bare (101) surface of anatase TiO2, ordered monolayer of the thiol C6HF5S (R-SH → RS* + H*, R = pentafluorophenyl, H* on a surface anion), packing density 2.58 molecules/nm², 1 per supercell by r²SCAN+rVV10 on rev-vdW-DF2 geometries (remark: not checked against measurements) → reaction energy per molecule (from the uncoated surface and the gas, negative if favourable) -1.34 eV